Simulation summary

[HSE06 on r²SCAN geometries] amorphous InGaZnO4 of low density (5.24 g/cm³), In atom (bonded to 5 O; 3.67 Å from the defect) at interstitial H (charge -1; as a hydroxyl; nearest metals Ga at 2.4 Å, Zn at 2.5 Å, Ga at 3.1 Å, Ga at 3.6 Å and Zn at 3.6 Å) (remark: such values missed their lab check, which had only other elements; a learned potential made the glass; it may ionize in a larger cell; metals trap two of the electrons, and in HSE06 such forms are almost never as stable as charge +1; includes a lasting rearrangement of the glass): quadrupole coupling constant C_Q of ¹¹⁵In = -149 MHz